DFT results

According to LDA (VWN), V$_{2}$CrTa$_{3}$C$_{6}$ in P-6, No. 174 (remark: doubtful: it includes the strain energy of another functional's geometry) has a mixing enthalpy with respect to P-6 VTaC$_{2}$ and P-6 CrTaC$_{2}$ of -18.05 meV/atom.